First-principles data

We ran HISS on In on Hf's site near the interface of amorphous HfO2 on amorphous InGa3Zn2O8 (2.2 Å into the amorphous HfO2 from interface 2, at a site bonded to 6 O) (remark: one site in one model; involves a charge at which the stack's own anions bond to each other; the same calculation in HSE06 missed its lab check) and found that its (+1/-1) charge transition level above the a-InGa3Zn2O8 VBM is 1.69 eV. When an O vacancy with added NH near the interface of amorphous Al2O3 on amorphous InGa3Zn2O8 (0.7 Å into the amorphous Al2O3 from interface 1) is calculated with HSE06 (remark: one site in one model; a metastable level; includes a wider rearrangement of the stack; this method missed its lab check), the (+2/+1) charge transition level above the a-InGa3Zn2O8 VBM is 2.43 eV.